Crystal	Space group	Case	Method	Remark	Result
orthorhombic NaNbO₃	P2₁2₁2₁	missing Na atom	the study of a defect (r2SCAN, against HSE06's band edges)	-	defect formation energy E_f (EF at midgap, most favorable chemical potentials) 1.00 eV
tetragonal CuMn₂O₄	P4₁22	-	r2SCAN+U	-	magnetization M 1.0 μB/atom
tetragonal Ba₃SrSn₂RuO₁₀ (001) surface	P4/nmm	-	r2SCAN meta-GGA	on (001), O next to Ba, H to Ba and O	r²SCAN transition state energy for dissociative chemisorption of H₂O -0.72 eV
tetragonal Pt₃In₅	I4/m	-	r2SCAN meta-GGA	-	formation energy -0.6 eV per atom
orthorhombic Cr₃Mo₂O₁₂ (100) surface	Pbcn	slab: large	the study of adsorption in HSE06 (starting from r2SCAN's structures)	-	adsorption energy E_ads of OH calculated with the HSE06 hybrid functional 1.23 eV
Co48Si23C	Pm	-	r2SCAN meta-GGA	-	mass density 7.73 g/cm³; energy relative to the most stable decomposition products 35 meV atom⁻¹; cohesive energy per atom 5.02 eV per atom; DOS(EF) 0.45 per eV per atom
ScIn3P4	P63mc	(11-20) surface	r2SCAN+rVV10	-	γ_surf 0.8 J m⁻²
rhombohedral NaZr₃N₄ (011̄8) surface	R3̄m	-	r2SCAN meta-GGA	-	γ_surf 1.3 J m⁻²